DFT results

At the r²SCAN level, triclinic ThTe2I2 in P-1 shows a hole mass in the heaviest direction of 21.44 mₑ, a holes' distance to the next band at their edge of 0.34 eV, an electrons' least distance to the next band, among the states near their edge of 0.28 eV, a holes' least distance to the next band, among the states near their edge of 0.24 eV and a mean hole mass within the layers in r2SCAN of 2.59 mₑ. According to r²SCAN+rVV10, orthorhombic CrSeBr in Pmmn has a hole mass in the heaviest direction of 4.85 mₑ, a holes' distance to the next band at their edge of 0.25 eV, an electrons' least distance to the next band, among the states near their edge of 0.00 eV and a holes' least distance to the next band, among the states near their edge of 0.14 eV. At the r²SCAN+rVV10 level, rhombohedral K2PdBr6 in R-3 shows a hole mass in the heaviest direction of 1.71 mₑ, a holes' distance to the next band at their edge of 0.00 eV, a greatest mass of either carrier in any direction of 1.71 mₑ and a greater of the two carriers' density-of-states masses of 4.79 mₑ. At the r²SCAN level, orthorhombic TlIn2Br3 in Cmcm shows a hole mass in the heaviest direction of 27.97 mₑ, a holes' distance to the next band at their edge of 0.38 eV, an electrons' least distance to the next band, among the states near their edge of 0.40 eV, a holes' least distance to the next band, among the states near their edge of 0.31 eV, a distance from the electrons' edge to the other spin's of 0.00 eV and a distance from the holes' edge to the other spin's of 0.00 eV.